Calculated properties

MnAl₂WO₈ (space group Cmmm) was studied in r2SCAN+U, where its a-axis hole effective mass equals 1.4 m₀, its effective hole mass parallel to b equals 2.0 m₀ and its hole effective mass along the c axis equals 2.7 m₀.
Tl₂TeF (space group C2/m) was studied in r2SCAN+rVV10, where its effective hole mass parallel to b equals 0.51 m₀, its hole eff. mass (31° from [101]) equals 0.60 m₀ and its hole eff. mass (21° from [10−1]) equals 0.96 m₀.
Within r2SCAN+U, LaCrIrO₆ (space group P-31c) is found to have an in-plane (ab) hole effective mass of 1.5 m₀ and a hole effective mass along the c axis of 5.6 m₀.
Within r²SCAN, Sn₃GeO₈ (space group Immm) is found to have an effective hole mass parallel to b of 1.4 m₀, a hole effective mass along the c axis of 1.4 m₀ and an a-axis hole effective mass of 2.0 m₀.
NaFeCl₁₄ (space group P1) was studied in r2SCAN+rVV10, where its mh at 15° to the (100) plane normal equals 3.3 m₀, its hole eff. mass (4° from [01−1]) equals 17 m₀ and its hole eff. mass (13° from [1−1−1]) equals 26 m₀.
Within r²SCAN, BiCuS₂ (space group Pm) is found to have a hole eff. mass (4° from [10−1]) of 0.40 m₀, an effective hole mass parallel to b of 1.4 m₀ and a mh at 24° to the (100) plane normal of 1.9 m₀.
Sr₃Ga₄O₉ (space group P-1) was studied in r²SCAN, where its hole effective mass mh* at 43° from the b* axis equals 7.8 m₀, its mh* (44° from b) equals 26 m₀ and its mh at 17° to [100] equals 32 m₀.
Within r²SCAN, LiMg₂HgF₈ (space group Cmmm) is found to have an effective hole mass parallel to b of 0.59 m₀, an a-axis hole effective mass of 19 m₀ and a hole effective mass along the c axis of 34 m₀.
Within r²SCAN, RbRhTeO₆ (space group P312) is found to have an in-plane (ab) hole effective mass of 5.2 m₀ and a hole effective mass along the c axis of 24 m₀.
Within r2SCAN+rVV10, C₄H₄N₂O₃ (space group P2₁/c) is found to have a hole eff. mass (5° from [101]) of 2.6 m₀ and a m*h (∥ [10−1]) of 20 m₀.
C₆H₁₄ClNO₃Zn (space group P-1) was studied in r2SCAN+rVV10, where its m* of holes at 4° from the c-axis equals 1.5 m₀, its mh* (13° from b) equals 25 m₀ and its mh at 12° to the (100) plane normal equals 47 m₀.
VOF2 (space group P1) was studied in r2SCAN+U, where its effective mass of holes at 15° to the ab-plane normal equals 9.7 m₀, its mh* (14° from b) equals 37 m₀ and its mh at 8° to the (100) plane normal equals 41 m₀.
Within r2SCAN+rVV10, Ge₃TeSe₂ (space group P2₁/m) is found to have an a-axis hole effective mass of 0.36 m₀, an effective hole mass parallel to b of 0.66 m₀ and a hole effective mass mh* normal to the (001) plane of 8.9 m₀.
AgBe₄SbO₇ (space group P6₃mc) was studied in r²SCAN, where its in-plane (ab) hole effective mass equals 2.5 m₀ and its hole effective mass along the c axis equals 6.0 m₀.
Within r2SCAN+rVV10, NH₄NbO(C₂O₄)₂·4H₂O (space group P2₁/m) is found to have an effective hole mass parallel to b of 3.7 m₀ and a m* of holes at 14° from the c-axis of 16 m₀.
Na₂LiPaS₄ (space group P2/m) was studied in r²SCAN, where its hole eff. mass (13° from [10−1]) equals 1.0 m₀, its hole eff. mass (10° from [101]) equals 2.4 m₀ and its effective hole mass parallel to b equals 3.6 m₀.
Within r2SCAN+U, Mg2MnVO6 (space group P1) is found to have a hole eff. mass (23° from [1−10]) of 1.3 m₀, a hole eff. mass (22° from [10−1]) of 2.2 m₀ and a hole eff. mass (10° from [111]) of 4.2 m₀.
CaSb3O(PO4)3 (space group P21/m) was studied in r²SCAN, where its effective hole mass parallel to b equals 1.3 m₀.
Within r2SCAN+rVV10, C₁₆H₁₇AlBrNS (space group P-1) is found to have a m* of holes at 19° from the c-axis of 21 m₀.
Within r2SCAN+rVV10, C15H11BF2N2 (space group C2/c) is found to have a mh at 3° to [100] of 5.3 m₀ and an effective mass of holes at 3° to the ab-plane normal of 39 m₀.
Within r²SCAN, Rb₂Pd(NO₂)₂Cl₂ (space group Cmce) is found to have a hole effective mass along the c axis of 2.4 m₀, an effective hole mass parallel to b of 2.4 m₀ and an a-axis hole effective mass of 12 m₀.
Within r2SCAN+rVV10, NaLuCl₄ (space group Pbcn) is found to have an a-axis hole effective mass of 7.8 m₀, a hole effective mass along the c axis of 9.1 m₀ and an effective hole mass parallel to b of 15 m₀.
RbLa(CO₃)₂ (space group C2/c) was studied in r²SCAN, where its effective mass of holes at 9° to the ab-plane normal equals 3.5 m₀, its effective hole mass parallel to b equals 9.5 m₀ and its mh at 9° to [100] equals 14 m₀.
LaIn(AsO₄)₂ (space group I-4) was studied in r²SCAN, where its in-plane (ab) hole effective mass equals 3.3 m₀ and its hole effective mass along the c axis equals 4.7 m₀.
Er₃O₂F₅ (space group Pnma) was studied in r²SCAN, where its a-axis hole effective mass equals 0.85 m₀ and its hole effective mass along the c axis equals 20 m₀.
Within r²SCAN, MgSe₂ (space group Pnnm) is found to have a hole effective mass along the c axis of 0.38 m₀, an a-axis hole effective mass of 1.1 m₀ and an effective hole mass parallel to b of 4.7 m₀.
Cd₂Ge₇O₁₆ (space group P-4b2) was studied in r²SCAN, where its in-plane (ab) hole effective mass equals 22 m₀ and its hole effective mass along the c axis equals 7.3 m₀.
ScNb3(PO4)6 (space group R3) was studied in r²SCAN, where its in-plane (ab) hole effective mass equals 9.8 m₀ and its hole effective mass along the c axis equals 8.2 m₀.
Within r2SCAN+rVV10, CsNaHgSe₂ (space group Cmme) is found to have an effective hole mass parallel to b of 0.92 m₀, a hole effective mass along the c axis of 1.7 m₀ and an a-axis hole effective mass of 12 m₀.
BaSnS₂ (space group P2₁/m) was studied in r2SCAN+rVV10, where its mh at 13° to [100] equals 0.63 m₀, its effective hole mass parallel to b equals 0.82 m₀ and its effective mass of holes at 13° to the ab-plane normal equals 2.9 m₀.
CsTl₂BiBr₆ (space group R3) was studied in r2SCAN+rVV10, where its in-plane (ab) hole effective mass equals 1.6 m₀ and its hole effective mass along the c axis equals 6.0 m₀.
Within r2SCAN+U+rVV10, NiSnBr₆ (space group P-31c) is found to have an in-plane (ab) hole effective mass of 2.5 m₀ and a hole effective mass along the c axis of 32 m₀.